MgNi₄Ga₃ in R3̄m, no. 166 by PET-OMat-S (machine-learned potential) -> bulk modulus 132 GPa
CaSnCl₄ in C2/m, no. 12 by HSE06+BSE -> refractive index at 589 nm with excitons 2.206
Na₂TlInCl₄ in Imma, no. 74, same cell size and shape as Na₂TlInBr₄ by r²SCAN (remark: doubtful) -> hole mass (harmonic mean over directions) 2.147 m_e
Au₆In₂Sb in C2/m, no. 12 by PBEsol -> density 14.79 g/cm³, mean distance to the nearest neighbour 2.803 Å, lattice constant a 4.954 Å, lattice constant b 15.75 Å, lattice constant c 4.953 Å, β of the conventional cell 117.0 °
Cd₇Se₅Te₂ in R3m, no. 160 by PET-OMAD-S (machine-learned potential) (remark: without LO-TO splitting) -> highest zone-center phonon frequency 193 cm⁻¹
CaAuGa3 in I4mm by r²SCAN (remark: without LO-TO splitting) -> highest zone-center phonon frequency 218 cm⁻¹
Ti₃ZrS₃Se₅ in Cm, no. 8, at a pressure of 2 GPa by rev-vdW-DF2 -> theoretical band gap 0.00 eV
W₂S₃Te, freestanding sheet by WC (remark: doubtful) -> electron affinity 4.27 eV
MgB2O4 in I4/m by mTASK (remark: doubtful) -> hole mass (harmonic mean over directions) 3.791 m_e
SbSeCl in P6₃mc, no. 186 by MACE-MPA-0+D3(BJ) (machine-learned potential) -> bulk modulus 19 GPa
PtNiGe₂ in Pm, no. 6, (100) biaxial strain, ε∥ = +2.4%, ε⊥ = 0 by PET-OMat-S (machine-learned potential) -> energy relative to the unstrained cell 15.96 meV/atom, mean in-plane stress, positive in tension 6.521 GPa
Pb2MnO3 in P-3m1 by PBEsol+U -> largest spin moment on one atom 4.200 μB
chalcopyrite CuAlTe₂, uniaxially strained by -0.8% along [100] by HSE06 -> lattice constant c 12.05 Å, density 5.204 g/cm³, mean distance to the nearest neighbour 2.609 Å, shortest distance from Cu to its first shell of neighbours 2.602 Å, longest distance from Cu to its first shell of neighbours 2.603 Å, mean transverse strain 0.350 % [experimental value: unstrained CuAlTe2 (chalcopyrite, I-42d): a = 5.96, c = 11.77 Å (298 K), density = 5.5 g/cm³]
Li₃BiSe₄ in I4̄2m, no. 121 by r²SCAN+D3(BJ) -> formation energy -0.80 eV per atom
TaHfW₂ in Fm3̄m, no. 225 by r²SCAN -> density 17.26 g/cm³, mean distance to the nearest neighbour 2.832 Å, lattice constant a 6.541 Å, mean distance from the Hf site to its 8 nearest neighbours 2.832 Å
MnCoPt₆Ni in Fmm2, no. 42 by PET-OMat-S (machine-learned potential) (remark: without LO-TO splitting) -> highest zone-center phonon frequency 261 cm⁻¹